Computed values

| crystal | space group | system | functional | remark | result |
|---|---|---|---|---|---|
| amorphous SiO2 with a surface OH density of 4.1 nm⁻² | - | etch step (*O)2Si(OH)2 + H2O(g) + H2O(g) → (*O)Si(OH)3 + *OH + H2O(g) (H2O breaking the Si-O back bond, with a second H2O as the proton's relay; once the site has reacted with 1 H2O), reaction site: Si, initial bonds to O: 1.61, 1.63, 1.63 and 1.63 Å, bond broken: 1.63 Å, cell area: 1.45 nm² | HSE06-D3(BJ)//r2SCAN+rVV10 with a CCSD(T) cluster correction | r2SCAN+rVV10 missed its lab check on barriers; a barrierless path may exist; one patch of a glass that a learned potential made; one site of one small amorphous model; the surface is metastable, as it has a lower form | activation barrier (from the adsorbed state) 1.54 eV; transition-state energy (relative to the separated reactants) 0.25 eV; reverse barrier (from the adsorbed products) 0.92 eV |
| dissociative attachment of a free electron to an isolated RuBr molecule to form Ru⁻ and Br | - | - | B2GP-PLYP-D3(BJ)//ωB97X-D3(BJ) | not checked against measurements; an atom's spin-orbit lowering may be too small | thermochemical threshold energy at 0 K 2.38 eV |
| amorphous In-Ga-Zn oxide (In:Ga:Zn = 2:1:1) | - | Zn atom (bonded to 4 O; 3.01 Å from the defect) at interstitial H (charge +1; as a hydroxyl; nearest metals Ga at 2.4 Å, In at 2.5 Å, Zn at 2.6 Å, In at 2.6 Å and Zn at 3.0 Å) | DFT-r2SCAN | not checked against measurements; a learned potential made the glass; without the cell's charged background, about 0.2 eV higher per unit of positive charge; with the core hole its sign may differ | initial-state Zn 1s binding-energy shift (relative to its element's mean in the defect-free film) -0.21 eV; initial-state Zn 1s binding-energy shift (relative to the same atom without the defect) 0.03 eV |
| Si(001)-(2×1):H at an in-plane strain of +3.0% | - | reaction BH3(g) + H* → BH2* + H2(g) (exchange with a surface group; the two bonds swap partners) at a surface Si atom, surface supercell of 2.51 nm² | r2SCAN+rVV10 | the saddle covers only a later part of the step | B-Si distance at the transition state (a bond that the reaction forms) 1.97 Å; H-H distance at the transition state (a bond that the reaction forms) 0.75 Å; B-H distance at the transition state (a bond that the reaction breaks) 2.42 Å; Si-H distance at the transition state (a bond that the reaction breaks) 3.19 Å; lower bound on the transition state's imaginary frequency 78 cm-1 |
| reaction BCl(OH)2(g) + e⁻ → BCl(OH)(g) + OH⁺(g) + 2e⁻ | - | - | PBE0-D3(BJ)//ωB97X-D3(BJ) | not checked against measurements | thermochemical threshold energy at 0 K 19.07 eV |
| Si3N4 | - | struck N lattice atom, β-Si3N4 structure, on a threefold axis, bonded to 3 Si, 182-atom cell at 0 K, kicked along [-0.81 1 -0.19 -0.42], 18° from pointing at a bonded neighbour, on a line that passes 0.6 Å from the Si atom 1.6 Å ahead, one trajectory after a recoil of 32.6 eV | r2SCAN molecular dynamics | - | potential energy over the perfect crystal's (at 291.49 fs) 15.57 eV |
| aqueous oxidation of the Ge-Ge bond of GeH(SiH3)2-GeH3 (a cluster model of SiGe) by HO2⁻ | - | explicit solvation by 3 extra waters, 1 molar etchant, oxidation in more than one elementary step | ωB97M-V/SMD//B3LYP-D4 | this method missed its lab check; ωB97M-V's barriers for Ge and SiGe are far above those from measured etch rates | gas-phase electronic part of the Gibbs energy barrier at 25 °C 11.0 kJ/mol; continuum solvation part of the Gibbs energy barrier at 25 °C 60.2 kJ/mol; zero-point part of the Gibbs energy barrier at 25 °C -0.9 kJ/mol; thermal enthalpy part of the Gibbs energy barrier at 25 °C 4.4 kJ/mol; entropic (-TΔS) part of the Gibbs energy barrier at 25 °C 41.0 kJ/mol |
| gas-phase dissociative electron attachment e⁻ + FeCpCl(CO)2 → FeCpCl(CO)⁻ + CO | - | - | ωB97M-V//ωB97X-D3(BJ) | not checked against measurements; a ground state's spin is unsure | thermochemical threshold energy at 0 K -0.88 eV |
| 4H-SiC | - | nearest-neighbor F_C–N_C pair, 4H polytype, charge state 0, at the C site with 4 Si neighbors at 1.89 Å and the C site with 4 Si neighbors at 1.88–1.90 Å | DFT-r2SCAN | such values missed their lab check; the frozen core may make Si's shifts 10 to 20% too large | initial-state Si 2p binding-energy shift from the perfect crystal (one atom 1.7 Å from the defect's centre) 0.36 eV; initial-state Si 2p binding-energy shift from the perfect crystal (one atom 2.1 Å from the defect's centre) 0.36 eV; initial-state Si 2p binding-energy shift from the perfect crystal (one atom 2.3 Å from the defect's centre) 0.54 eV; initial-state Si 2p binding-energy shift from the perfect crystal (one atom 2.6 Å from the defect's centre) -0.10 eV; initial-state Si 2p binding-energy shift from the perfect crystal (one atom 2.9 Å from the defect's centre) 0.23 eV; initial-state Si 2p binding-energy shift from the perfect crystal (mean over 2 atoms 3.1 Å from the defect's centre) 0.11 eV |
| an O vacancy in amorphous In-Ga-Zn oxide (In:Ga:Zn = 1:4:1) | - | 174-atom sample no. 8 | HSE06 (relaxed in HSE06) + transition-state theory with r2SCAN prefactors | a learned potential made the glass; not checked against measurements | activation energy of the defect's diffusivity (charge +2, 100 to 400 °C) 1.29 eV; log10 of the diffusivity's Arrhenius prefactor in cm²/s (charge +2, 100 to 400 °C) -1.1 |
| BaPdSb2 | Cmcm | r2SCAN-optimized geometry with lattice parameters a < c < b | DFT-HSE06 | without dispersion, so weakly bound layers or chains may lie too far apart | mean Fermi velocity 8.05 ×10⁵ m/s |
| 3C-SiC (F-43m) with As on 1.56% of the C sites (7.6×10²⁰ cm⁻³) | - | periodic array of neutral dopants, at the undoped r2SCAN lattice, no spin-orbit coupling | HSE06 on r2SCAN geometries | not checked against measurements | Fermi level above the conduction band edge (undoped host with as many electrons in rigid bands) 0.431 eV; density of states at the Fermi level (undoped host with as many electrons in rigid bands) 2.8e+21 per eV per cm³ |
| SiO2 on Si0.75Ge0.25(110) strained to Si | - | Si atom (bonded to 4 O at 1.60 to 1.62 Å; 3.9 Å into the amorphous SiO2 from the interface) in a stack | DFT-HSE06 | one small model of the interface | intrinsic-atomic-orbital (IAO) charge of Si (ground state) 1.85 e |
| the gas-phase dissociative ionization e⁻ + SiMe3(CF3) → SiMe2(CF3)⁺ + CH3 + 2 e⁻ | - | - | PBE0-D3(BJ)//ωB97X-D3(BJ) | not checked against measurements | thermochemical threshold energy at 0 K 11.13 eV |
| O vacancy with added F near the amorphous HfO2/amorphous In3GaZn2O8 interface | - | z = 1.2 Å into amorphous In3GaZn2O8, with z = 0 at interface 1 | DFT-HSE06 | one site in one model; not checked against measurements | binding energy (positive if bound) relative to a free F atom (charge +1 before and after) 5.46 eV |
| bare AlN(10-10) | - | band of the symmetric C-H stretch of CH3 bonded to N (2 modes per cell) at the reacting site after the step SiMe3(NMe2) → SiMe3* + NMe2*, simulation cell of 0.9 nm² | rev-vdW-DF2 | not checked against measurements; the product may have lower forms | infrared intensity (per cell, field normal to the surface) 14 km/mol |